{"formula": "hydroxylated α-cristobalite SiO₂(101) with 4.9 single silanols per nm²", "case": "reaction O-H* + Co(acac)2 → O-Co(acac)* + Hacac (first ligand exchange), 1.63 nm² simulation cell", "xc": "ωB97M-V//r²SCAN+rVV10", "remark": "r2SCAN+rVV10 missed its lab check on barriers", "forward reaction barrier from the adsorbed state [eV]": 0.48, "ΔE‡_rev (adsorbed products) [eV]": 0.01, "effective energy barrier including the desorption step (largest climb from any state to any later state) [eV]": 1.64}